* Mg7S2Se3Te2 (R3m), +1% biaxial strain in the (0001) plane: DFT-PBEsol minimum optical phonon frequency ω_min at the Γ point (imaginary modes negative) 23.01 cm-1, average high-frequency dielectric constant 4.941, zero-frequency electronic refractive index (directional average) 2.223
* Sr2PtZn (Amm2): DFT-PBEsol minimum optical phonon frequency ω_min at the Γ point (imaginary modes negative) 76.60 cm-1, electron-phonon interaction constant lambda 0.239, electron MFP at 300 K 10.21 nm
* Ga2AlAs3 (P-3m1): DFT-PBEsol minimum optical phonon frequency ω_min at the Γ point (imaginary modes negative) 64.74 cm-1
* Mg4LaAg (P4/mmm): WC minimum optical phonon frequency ω_min at the Γ point (imaginary modes negative) 67.03 cm-1
* K3SbS3 (R3m): DFT-PBEsol minimum optical phonon frequency ω_min at the Γ point (imaginary modes negative) 65.07 cm-1, average high-frequency dielectric constant 4.162, zero-frequency electronic refractive index (directional average) 2.040, optical anisotropy Δn (n_e − n_o) -0.212
* ordered Sn0.125Ge0.125Si0.75 (P-42m), -2.4% (001) biaxial strain: DFT-r2SCAN minimum optical phonon frequency ω_min at the Γ point (imaginary modes negative) 87.24 cm-1
* Y2CuGa (Fm-3m): DFT (LDA) minimum optical phonon frequency ω_min at the Γ point (imaginary modes negative) 72.96 cm-1
* NbMo3Se7Te (P3m1), at 4.5 GPa: rVV10 minimum optical phonon frequency ω_min at the Γ point (imaginary modes negative) 22.19 cm-1
* Ba2InSi3 (Cm): DFT-PBEsol minimum optical phonon frequency ω_min at the Γ point (imaginary modes negative) 67.87 cm-1, electron-phonon interaction constant lambda 0.489, electron MFP at 300 K 5.813 nm
* CaLa2VO6 (R-3): DFT-PBEsol minimum optical phonon frequency ω_min at the Γ point (imaginary modes negative) 92.07 cm-1
* TiRhSn (P63/mmc): PET-OMAD-S (machine-learned potential) minimum optical phonon frequency ω_min at the Γ point (imaginary modes negative) 61.38 cm-1
* Zr2AuAs4 (P-4m2), constrained to the Zr2CuAs4 lattice: DFT-HSE06 minimum optical phonon frequency ω_min at the Γ point (imaginary modes negative) 61.53 cm-1
* Ga2Al4PNAs4 (Cm): DFT-PBEsol minimum optical phonon frequency ω_min at the Γ point (imaginary modes negative) 73.37 cm-1
* HfPt3B (Pm-3m), constrained to the HfRh3B lattice: DFT-r2SCAN minimum optical phonon frequency ω_min at the Γ point (imaginary modes negative) -123.5 cm-1
* Cu2CdSiSSe3 (Cm): PBE0 minimum optical phonon frequency ω_min at the Γ point (imaginary modes negative) 52.50 cm-1
* Cu2GeS3 (P31m): PET-OMat-S (machine-learned potential) minimum optical phonon frequency ω_min at the Γ point (imaginary modes negative) -70.51 cm-1
* Hf2Mo2C3 (I4/mmm): SevenNet-0 (machine-learned potential) minimum optical phonon frequency ω_min at the Γ point (imaginary modes negative) 102.4 cm-1
* MgSm2Y (P4mm): DFT-PBEsol minimum optical phonon frequency ω_min at the Γ point (imaginary modes negative) 69.12 cm-1
* ordered AlP0.25As0.75 (R3m), at 6 GPa: DFT-PBEsol minimum optical phonon frequency ω_min at the Γ point (imaginary modes negative) 53.60 cm-1, average lattice thermal conductivity at 300 K 38.97 W m-1 K-1, κ_ph(300 K) perpendicular to the c axis 42.01 W m-1 K-1, orientation-averaged phonon thermal conductivity at 300 K for isotopically pure material 38.97 W m-1 K-1
* CuAu-ordered CuInS2, +3% (110) biaxial strain: DFT-HSE06 minimum optical phonon frequency ω_min at the Γ point (imaginary modes negative) 68.54 cm-1
* BaPb3Ga4O10 (P1): DFT-PBEsol minimum optical phonon frequency ω_min at the Γ point (imaginary modes negative) 41.68 cm-1, average high-frequency dielectric constant 4.931, zero-frequency electronic refractive index (directional average) 2.221
* Ta5Mo (Cmmm): PET-MAD-S 1.6 (machine-learned potential) minimum optical phonon frequency ω_min at the Γ point (imaginary modes negative) 74.76 cm-1
* BaCaMg (P4/nmm): DFT-HSE06 minimum optical phonon frequency ω_min at the Γ point (imaginary modes negative) 39.91 cm-1
* Y3Au2In (P4/mmm): DFT-HSE06 minimum optical phonon frequency ω_min at the Γ point (imaginary modes negative) 46.16 cm-1